First-principles data

According to r2SCAN, an O atom (bonded to 3 In and 1 Zn; 3.86 Å from the defect) at interstitial H (charge -1; as H on metal; nearest metals Zn at 1.9 Å, In at 1.9 Å, Zn at 1.9 Å, Zn at 3.2 Å and Zn at 3.2 Å) in In-Zn-O in the amorphous phase (In:Zn at. ratio 1:2) (remark: such values missed their lab check; a learned potential made the glass; usually not the lowest form at this charge; includes a lasting rearrangement of the glass) has an electric quadrupole coupling constant C_Q of the O-17 nucleus of 1.34 MHz and an EFG tensor asymmetry of 0.44.
At the RPBE ΔSCF on r²SCAN+rVV10 geometries level, an O atom (in CO; bonded to C) of reacted W(CO)6 (split into C5O5W (on Pd) and CO (on Pd)) on bare Pd(111) slab (θ = 0.95 nm⁻²) (remark: its lab check passed, but had no case like this; other products may be lower) shows an O 1s binding energy (referenced to the Fermi level, calibrated to one measured line) of 530.69 eV.